Calculated properties

Crystal	Case	Functional	Remark	Initial-state chemical shift of the nitrogen 1s binding energy for one atom 2.1 Å from the centre of the defect, referenced to the perfect lattice [eV]	N 1s binding energy shift from the defect-free crystal in the initial-state approximation, for one atom 2.2 Å from the defect centre (lower value of 2 site types at this distance) [eV]	Initial-state N 1s core-level binding energy shift relative to the pristine crystal for an atom 2.2 Å from the defect center (higher value of 2 inequivalent site types at that distance) [eV]	Initial-state N 1s BE shift vs. the perfect crystal (avg. of 2 atoms, 2.9 Å from defect center) [eV]	Initial-state chemical shift of the nitrogen 1s binding energy for one atom 3.0 Å from the centre of the defect, referenced to the perfect lattice [eV]	Initial-state chemical shift of the nitrogen 1s binding energy for one atom 3.4 Å from the centre of the defect, referenced to the perfect lattice [eV]
beta-Si3N4	Vac_{N}-P_{Si} pair, charge +2, on the N site with 3 Si at 1.73 to 1.74 Å	r2SCAN meta-GGA	such values missed their lab check	1.73	1.69	1.75	1.23	1.15	1.24